First-principles data

crystal  symmetry  theory  result
Hg2BrF3  C2/m  r2SCAN+rVV10  average Bader volume per Hg atom 18.6 Å³; average Bader volume per Br atom 30.3 Å³; average Bader volume per F atom 12.9 Å³
Co2Sc5Ge  I4/mcm  DFT (r2SCAN)  average Bader volume per Sc atom 13.1 Å³; average Bader volume per Co atom 25.2 Å³; average Bader volume per Ge atom 36.7 Å³
C10H12INO6S  P1  r2SCAN+rVV10  average Bader volume per C atom 9.8 Å³; average Bader volume per H atom 5.8 Å³; average Bader volume per O atom 16.6 Å³; average Bader volume per N atom 13.5 Å³; average Bader volume per S atom 5.4 Å³; average Bader volume per I atom 18.0 Å³
Au8Pd2Sc  C2/m  DFT (r2SCAN)  average Bader volume per Sc atom 9.9 Å³; average Bader volume per Pd atom 15.6 Å³; average Bader volume per Au atom 18.4 Å³
NH5FeBP2O9  P21/c  r2SCAN+U  average Bader volume per N atom 15.4 Å³; average Bader volume per H atom 2.8 Å³; average Bader volume per Fe atom 7.4 Å³; average Bader volume per B atom 1.1 Å³; average Bader volume per P atom 2.7 Å³; average Bader volume per O atom 15.3 Å³
Ga8Mn4Y  I4/mmm  DFT (r2SCAN)  average Bader volume per Y atom 16.0 Å³; average Bader volume per Mn atom 13.2 Å³; average Bader volume per Ga atom 17.3 Å³
MgBrCl  P21/m  r2SCAN+rVV10  average Bader volume per Mg atom 5.6 Å³; average Bader volume per Br atom 36.0 Å³; average Bader volume per Cl atom 31.8 Å³
Ac3CeCs3S8  R-3m  r2SCAN+rVV10  average Bader volume per Cs atom 38.9 Å³; average Bader volume per Ce atom 18.9 Å³; average Bader volume per Ac atom 25.6 Å³; average Bader volume per S atom 36.5 Å³
La2Ca3Si4  Pnma  DFT (r2SCAN)  average Bader volume per Ca atom 14.8 Å³; average Bader volume per La atom 25.6 Å³; average Bader volume per Si atom 35.1 Å³
W3TiN4  Pm-3m  DFT (r2SCAN)  average Bader volume per Ti atom 7.8 Å³; average Bader volume per W atom 11.1 Å³; average Bader volume per N atom 9.6 Å³
ReRa2LiO6  Fm-3m  DFT (r2SCAN)  average Bader volume per Li atom 3.5 Å³; average Bader volume per Ra atom 24.4 Å³; average Bader volume per Re atom 8.4 Å³; average Bader volume per O atom 13.6 Å³
LaY3  P63/mmc  DFT (r2SCAN)  average Bader volume per La atom 36.8 Å³; average Bader volume per Y atom 34.4 Å³
Rb2K3NaBr6  C2/m  r2SCAN+rVV10  average Bader volume per Rb atom 28.4 Å³; average Bader volume per K atom 22.2 Å³; average Bader volume per Na atom 10.9 Å³; average Bader volume per Br atom 47.8 Å³
AlBaCl5  C2/c  r2SCAN+rVV10  average Bader volume per Ba atom 28.7 Å³; average Bader volume per Al atom 4.5 Å³; average Bader volume per Cl atom 37.4 Å³
Mg5CoO6  C2/m  r2SCAN+U  average Bader volume per Mg atom 4.5 Å³; average Bader volume per Co atom 8.9 Å³; average Bader volume per O atom 13.5 Å³
CuZrHfMg  P4mm  DFT (r2SCAN)  average Bader volume per Mg atom 9.6 Å³; average Bader volume per Hf atom 18.7 Å³; average Bader volume per Zr atom 25.1 Å³; average Bader volume per Cu atom 24.1 Å³
PbS  I4/mmm  r2SCAN+rVV10  average Bader volume per Pb atom 27.2 Å³; average Bader volume per S atom 29.8 Å³
Ga3Au2Mg8  Cmmm  DFT (r2SCAN)  average Bader volume per Mg atom 7.7 Å³; average Bader volume per Au atom 48.2 Å³; average Bader volume per Ga atom 37.7 Å³
LaNi2GaSn  P4/nmm  DFT (r2SCAN)  average Bader volume per La atom 21.8 Å³; average Bader volume per Ni atom 16.5 Å³; average Bader volume per Ga atom 17.2 Å³; average Bader volume per Sn atom 22.7 Å³
ZnAgF6  R-3  DFT (r2SCAN)  average Bader volume per Ag atom 11.2 Å³; average Bader volume per Zn atom 8.1 Å³; average Bader volume per F atom 13.8 Å³
AgCu2CoF8  C2  r2SCAN+U+rVV10  average Bader volume per Ag atom 14.8 Å³; average Bader volume per Cu atom 9.0 Å³; average Bader volume per Co atom 9.2 Å³; average Bader volume per F atom 12.6 Å³
AlZn8Cu2  C2/m  DFT (r2SCAN)  average Bader volume per Cu atom 13.2 Å³; average Bader volume per Zn atom 14.1 Å³; average Bader volume per Al atom 11.8 Å³
PtRhY  Imma  DFT (r2SCAN)  average Bader volume per Y atom 14.6 Å³; average Bader volume per Rh atom 18.7 Å³; average Bader volume per Pt atom 21.0 Å³
Zn3AuCa2Ge4  P-4m2  DFT (r2SCAN)  average Bader volume per Ca atom 14.5 Å³; average Bader volume per Au atom 24.4 Å³; average Bader volume per Zn atom 16.4 Å³; average Bader volume per Ge atom 22.8 Å³
NaH2I3  Cmc21  r2SCAN+rVV10  average Bader volume per Na atom 9.9 Å³; average Bader volume per H atom 8.0 Å³; average Bader volume per I atom 52.5 Å³
ScRh7  Fm-3m  DFT (r2SCAN)  average Bader volume per Sc atom 8.9 Å³; average Bader volume per Rh atom 14.9 Å³
MnS3O9  Cc  r2SCAN+U  average Bader volume per Mn atom 11.0 Å³; average Bader volume per S atom 7.5 Å³; average Bader volume per O atom 16.9 Å³
C10H10O4  P21/c  r2SCAN+rVV10  average Bader volume per C atom 9.2 Å³; average Bader volume per H atom 6.1 Å³; average Bader volume per O atom 16.5 Å³
Sc2TiAuN  P4/mmm  DFT (r2SCAN)  average Bader volume per Sc atom 10.4 Å³; average Bader volume per Ti atom 11.4 Å³; average Bader volume per Au atom 33.8 Å³; average Bader volume per N atom 12.9 Å³
C4H8F4MoN2O4Zn  P3121  r2SCAN+rVV10  average Bader volume per F atom 14.2 Å³
C13H16O4  P-1  r2SCAN+rVV10  average Bader volume per C atom 9.3 Å³; average Bader volume per H atom 6.1 Å³; average Bader volume per O atom 14.8 Å³
PuLa3K4Te8  R-3m  r2SCAN+rVV10  average Bader volume per K atom 22.6 Å³; average Bader volume per La atom 23.8 Å³; average Bader volume per Pu atom 23.9 Å³; average Bader volume per Te atom 52.7 Å³